DFT results

Crystal & Space group & Functional & Remark & E$_f$ [eV per atom] \\
\hline
triclinic CuGaClBr$_3$ & P1, No. 1 & HSE06 & doubtful: it includes the strain energy of another functional's geometry & -0.92 \\
orthorhombic K$_2$Ga$_2$O$_2$TeS & Pmm2, No. 25 & SevenNet-0 (machine-learned potential) & - & -1.16 \\
cubic HgIn$_2$O$_4$ & Fd-3m, No. 227 & MACE-MPA-0 (machine-learned potential) & - & -1.36 \\
tetragonal YMnPtP$_2$ & I-4m2, No. 119 & HSE06 & doubtful: it includes the strain energy of another functional's geometry & -0.66 \\
AgC2N3 & Pnma & r2SCAN & doubtful & 0.34 \\
orthorhombic CaInCuS$_3$ & Cmcm, No. 63 & r2SCAN & - & -1.12 \\
orthorhombic ordered InP$_{0.4}$Sb$_{0.6}$ & Immm, No. 71 & PET-MAD-S 1.6 (machine-learned potential) & - & -0.03 \\
trigonal Pb$_3$Hg$_5$S$_8$ & P3m1, No. 156 & r2SCAN & doubtful & -0.28 \\
orthorhombic Zr$_2$NbMn$_2$ & Immm, No. 71 & r2SCAN & - & 0.11 \\
cubic Cd$_3$SbI$_3$ & Pm-3m, No. 221 & PBEsol & - & -0.38 \\
In3Ba2SrAsSb2 & Amm2 & SCAN & doubtful: it includes the strain energy of another functional's geometry & -0.76 \\
rhombohedral BTl$_3$Al$_3$Sb$_7$ & R3m, No. 160 & MS0 & doubtful: it includes the strain energy of another functional's geometry & 0.10 \\
W2TiSiC4 & P3m1 & SCAN & - & 0.20 \\
tetragonal Ti$_2$RuNiP$_2$ & I-42d, No. 122 & HSE06 & - & -1.00 \\
SnSiGe2 & Pmm2 & SCAN & doubtful: it includes the strain energy of another functional's geometry & 0.10 \\
monoclinic TiHf$_2$NbO$_8$ & Cm, No. 8 & revTPSS & doubtful: it includes the strain energy of another functional's geometry & -3.04 \\
tetragonal MoZrCN & P4mm, No. 99 & HSE06 & doubtful: it includes the strain energy of another functional's geometry & -0.67 \\
monoclinic La$_4$Y$_2$Ge$_3$Se$_3$ & Cm, No. 8 & HSE06 & doubtful: it includes the strain energy of another functional's geometry & -1.61 \\
triclinic CaZrSiGeO$_7$ & P1, No. 1 & HSE06 & - & -2.94 \\
rhombohedral KInCl$_3$ & R-3, No. 148 & PBEsol & - & -1.44 \\
Cu₂ZnTiS₄ & Pmn2₁ & r2SCAN & - & -0.91 \\
hexagonal CsLaS$_2$ & P6$_3$/mmc, No. 194 & r2SCAN & - & -2.20 \\
orthorhombic ordered Cd$_{0.75}$Hg$_{0.25}$Se & Pmm2, No. 25 & SevenNet-l3i5 (machine-learned potential) & - & -0.52 \\
hexagonal Fe$_6$BGe$_2$ & P-62m, No. 189 & HSE06 & doubtful & -0.03 \\
NaCaHfNbO6 & F-43m & LDA & doubtful: it includes the strain energy of another functional's geometry & -3.21 \\
monoclinic ordered SbGaS$_{0.5}$Te$_{2.5}$ & Cm, No. 8 & LDA & doubtful: it includes the strain energy of another functional's geometry & -0.06 \\
Au8In2Bi & P-1 & OFR2 & doubtful: it includes the strain energy of another functional's geometry & -0.06 \\
IrAl2BiO8 & Cmmm & SevenNet-l3i5 (machine-learned potential) & - & -1.64 \\
tetragonal ordered Mg$_{0.5}$Hg$_{0.5}$PbAs$_2$ & I-4, No. 82 & optB86b-vdW & doubtful: it includes the strain energy of another functional's geometry & 0.04 \\
CrFe2Pt & I-4m2 & LDA & doubtful & -0.10 \\
tetragonal Al$_5$PtNi$_2$ & I4/mmm, No. 139 & RPA@r2SCAN & - & -0.55 \\
LiTiPb2O6 & I4/m & r2SCAN & - & -1.71 \\